Calculated properties

HSE06//r2SCAN+rVV10 predicts that the reaction O(surface) + 2 HF(g) → 2 F(surface) + H2O(g) on rearranged F-bearing amorphous SiO2 surface in which 2.1 O atoms per nm² have each been replaced by 2 F (1.45 nm² cell) (remark: not checked against measurements; one patch of a glass that a learned potential made) has an average ΔE of reaction over the coverage range from zero to the present coverage of -1.03 eV and a mean reaction energy between 1.4 nm⁻² and this coverage of -0.81 eV.

r2SCAN ΔSCF predicts that a Ga atom (neighbours O at 1.82, 1.85, 1.88 and 1.96 Å; nearest metal In at 2.94 Å; 2.52 Å from the defect) at interstitial H (charge +1; as a hydroxyl; nearest metals Zn at 2.4 Å, Ga at 2.5 Å, Ga at 2.6 Å, In at 2.8 Å and In at 3.0 Å) in amorphous InGaZnO4 of low density (4.75 g/cm³) (remark: not checked against measurements; a learned potential made the glass; includes a lasting rearrangement of the glass; without the cell's charged background, about 0.2 eV higher per unit of positive charge) has a Ga 2p core-level shift (CLS) from the mean Ga binding energy in the pristine film of 0.96 eV.